Simulation summary

According to DD-PBE0 on HSE06 geometries, Sn_As in cubic GaAs (charge 0, spin 1/2, about C1 symmetry, nucleus: As with 4 Ga at 2.45 to 2.47 Å, 3.99 Å from the atom with the most spin) (remark: probably depends on the cell's size; sensitive to the k-mesh; the isotropic part lacks core polarization) has an A_iso(⁷⁵As) of 10.3 MHz and a b(⁷⁵As) (anisotropic hf term, A∥ = a + 2b) of 16.5 MHz.